Computed values

At the PBEsol level, zircon-type YAsO₄ shows a highest zone-centre vibration of the computed cell of 862.8 cm⁻¹ and a hole mass (harmonic mean over directions) of 2.807 m_e.
At the MACE-MPA-0 (machine-learned potential) level, Zr₄Ti₃Mn₅V₄ [I4mm] shows a highest zone-centre vibration of the computed cell of 223.3 cm⁻¹ and an energy of mixing from ZrTi2V and ZrMn2V in the P4/mmm structure of 41.00 meV/atom.
At the PET-MAD-S 1.6 (machine-learned potential) level, Fr₄Mg₂Se₃S [Cm] shows a highest zone-centre vibration of the computed cell of 342.2 cm⁻¹ and an energy of mixing from Fr2MgS2 and Fr2MgSe2 in the Ibam structure of -4.451 meV/atom.
According to r²SCAN, CaMgRu2O6 [P312] (remark: not the ground state; doubtful) has a highest zone-centre vibration of the computed cell of 684.6 cm⁻¹ and an energy of mixing from CaRuO3 and MgRuO3 in the P6322 structure of -1.121 meV/atom.
According to PBE0-1/3, SrZrSbAsO8 [Cm] has a highest zone-centre vibration of the computed cell of 950.8 cm⁻¹.
At the PET-OMAD-S+D3(BJ) (machine-learned potential) level, RbK₃Te₂Br₈I₄ [Pm] shows a highest zone-centre vibration of the computed cell of 200.9 cm⁻¹ and an energy of mixing from K2TeBr4I2 and Rb2TeBr4I2 in the C2/m structure of 1.045 meV/atom.
According to PBEsol, BaSrZr₂O₆ [Imm2] has a highest zone-centre vibration of the computed cell of 784.3 cm⁻¹ and an energy of mixing from SrZrO3 and BaZrO3 in the Imma structure of 7.715 meV/atom.
At the WC level, CaZnSe₂ [Cmmm] shows a highest zone-centre vibration of the computed cell of 248.5 cm⁻¹.
At the PET-OMat-S (machine-learned potential) level, Zr₄Ti₄Cu₃Ag [I4mm] shows a highest zone-centre vibration of the computed cell of 271.5 cm⁻¹.
According to PET-OMAD-S (machine-learned potential), AgAuSn8 [P2/c] has a highest zone-centre vibration of the computed cell of 146.1 cm⁻¹.
According to HSE06, AgAu₃In₈ [P422] has a highest zone-centre vibration of the computed cell of 151.4 cm⁻¹ and an energy of mixing from AgIn2 and AuIn2 in the I4/mcm structure of -4.440 meV/atom.
At the MACE-MPA-0 (machine-learned potential) level, Cu₂Pd₃O₈ [Imm2] shows a highest zone-centre vibration of the computed cell of 569.7 cm⁻¹.
According to PBEsol, B8C4SeS3 [C2] has a highest zone-centre vibration of the computed cell of 1021 cm⁻¹, a median energy of the optical transitions of 6.966 eV and an energy of mixing from B2CS and B2CSe in the I-42d structure of 11.54 meV/atom.
At the rigid-ion Morse (force field) level, Sc₂SiGeO₇ [Imma] shows a highest zone-centre vibration of the computed cell of 966.9 cm⁻¹.
According to r²SCAN, Sc₃CoRh₂Pt₆ [C2/m] (remark: doubtful) has a highest zone-centre vibration of the computed cell of 260.4 cm⁻¹ and an energy of mixing from ScRhPt2 and ScCoPt2 in the P4/mmm structure of -5.337 meV/atom.
According to rigid-ion Morse (force field), Zr₂TiSiO₈ [Pm] (remark: doubtful: it relaxed to a cell whose proportions differ from the given one's by over 8%) has a highest zone-centre vibration of the computed cell of 955.7 cm⁻¹.
According to PET-MAD-S 1.6 (machine-learned potential), Zn₃TaNb₂F₁₈ [Immm] has a highest zone-centre vibration of the computed cell of 655.3 cm⁻¹ and an energy of mixing from ZnNbF6 and ZnTaF6 in the Fm-3m structure of -6.257 meV/atom.
According to HSE06, Ge5Sb3 [Pm-3m] has a highest zone-centre vibration of the computed cell of 144.2 cm⁻¹.
At the PET-OMat-S (machine-learned potential) level, CSn₂Pb [Pmn2₁] shows a highest zone-centre vibration of the computed cell of 504.3 cm⁻¹.
According to SevenNet-0 (machine-learned potential), Ag2ZnSnO4 [Pc] has a highest zone-centre vibration of the computed cell of 621.0 cm⁻¹.
At the PET-OMat-S (machine-learned potential) level, Sn5SiC2 [Pm] shows a highest zone-centre vibration of the computed cell of 1062 cm⁻¹.
According to PET-OMat-S+D3(BJ) (machine-learned potential), HgZn₄Se₃STe [Pm] has a highest zone-centre vibration of the computed cell of 299.0 cm⁻¹ and an energy of mixing from HgZn4Se4Te and HgZn4S4Te in the R3m structure of 6.756 meV/atom.
According to PET-OMat-S (machine-learned potential), Rb₂InBiI₆ [Fm3̄m] has a highest zone-centre vibration of the computed cell of 113.0 cm⁻¹.
According to SevenNet-0 (machine-learned potential), Li₂LaSbO₄ [Imma] has a highest zone-centre vibration of the computed cell of 676.9 cm⁻¹.
According to PBEsol, Cs2Hg2Br2ICl3 [Pm] has a highest zone-centre vibration of the computed cell of 238.5 cm⁻¹.
At the PET-OMat-S (machine-learned potential) level, Zr₇NbNi [Fmm2] (remark: doubtful: it relaxed to a cell whose proportions differ from the given one's by over 8%) shows a highest zone-centre vibration of the computed cell of 189.4 cm⁻¹ and an energy of mixing from Zr8Ni and Nb8Ni in the I4/mmm structure of 38.78 meV/atom.
According to MACE-MPA-0 (machine-learned potential), TaNb₂Mo₂W₆ [Cm] has a highest zone-centre vibration of the computed cell of 258.2 cm⁻¹ and an energy of mixing from TaNb2W8 and TaNb2Mo8 in the C2/m structure of -4.221 meV/atom.
At the rigid-ion Morse (force field) level, MgGe₂O₅ [Pbam] shows a highest zone-centre vibration of the computed cell of 963.1 cm⁻¹.
At the SevenNet-l3i5 (machine-learned potential) level, Ca₃MgLa₂Pt₄ [C222] shows a highest zone-centre vibration of the computed cell of 255.5 cm⁻¹ and an energy of mixing from Mg2LaPt2 and Ca2LaPt2 in the I4/mmm structure of 14.80 meV/atom.
According to MACE-MPA-0 (machine-learned potential), La₂Ni₃Pd₃Au [Cm] has a highest zone-centre vibration of the computed cell of 191.7 cm⁻¹.
At the PBEsol level, spinel SnGe₂N₄ shows a highest zone-centre vibration of the computed cell of 820.2 cm⁻¹, an energy of mixing from Ge3N4 and Sn3N4 in the Fd-3m structure of 24.02 meV/atom, a Poisson's ratio (Hill average) of 0.254, a Vickers hardness (empirical estimate) of 18.66 GPa, a longitudinal speed of sound in a polycrystal of 7.379 km/s and a transverse speed of sound in a polycrystal of 4.239 km/s.
At the MACE-MPA-0 (machine-learned potential) level, Pb2Ca2SbBiS [I4mm] shows a highest zone-centre vibration of the computed cell of 355.2 cm⁻¹.